First-principles data

formula  space group  case  method  remark  result
rutile germanium dioxide  P4₂/mnm  defect pair of silicon at the germanium position and gallium at the germanium position, charge -1, C2v symmetry, atom: the defect's Si, with 6 O as neighbours  r²SCAN  -  on-site force constant along the stiffest axis (all other atoms fixed) 34.5 eV/Å²; self-force constant along the middle principal axis with the rest of the lattice frozen 26.6 eV/Å²; self-force constant along the softest principal axis with the rest of the lattice frozen 15.9 eV/Å²
outward migration of fluorine at the Si-terminated (112) face of tetragonal MoSi₂  -  the most weakly bound atom of an adsorbed layer of 4.8 F atoms/nm² (4 per cell), with the others left on the surface, from its most stable site up to 2.15 Å deep to that on the surface  r²SCAN+rVV10 on rescaled rev-vdW-DF2 geometries  not checked against measurements; a host atom moved far off its site; the highest saddle may be that of a move along the surface; the saddle leads to a state with a displaced host atom  overall activation energy (no ZPE) 1.38 eV